First-principles data

With HSE06 + SOC, we obtain for electrons as charge carriers in inverse perovskite Sc3AlC a S (300 K, doping 1e+18 cm⁻³) of -30 μV/K, a S (300 K, doping 1e+19 cm⁻³) of -31 μV/K, a S (300 K, doping 1e+20 cm⁻³) of -35 μV/K and a S (300 K, doping 1e+21 cm⁻³) of -21 μV/K. With r2SCAN + SOC, we obtain for hole carriers in B1 RbCl a S (300 K, doping 1e+18 cm⁻³) of 749 μV/K, a S (300 K, doping 1e+19 cm⁻³) of 551 μV/K, a S (300 K, doping 1e+20 cm⁻³) of 357 μV/K and a S (300 K, doping 1e+21 cm⁻³) of 186 μV/K. Calculations on hole carriers in SrCl2·2H2O (C2/c) with r2SCAN + SOC yield a S (300 K, doping 1e+18 cm⁻³) of 648 μV/K, a S (300 K, doping 1e+19 cm⁻³) of 450 μV/K, a S (300 K, doping 1e+20 cm⁻³) of 258 μV/K and a S (300 K, doping 1e+21 cm⁻³) of 98 μV/K. Calculations on electrons as charge carriers in CdInPS (R3m) with HSE06 + SOC yield a S (300 K, doping 1e+18 cm⁻³) of -229 μV/K, a S (300 K, doping 1e+19 cm⁻³) of -80 μV/K and a S (300 K, doping 1e+20 cm⁻³) of -22 μV/K.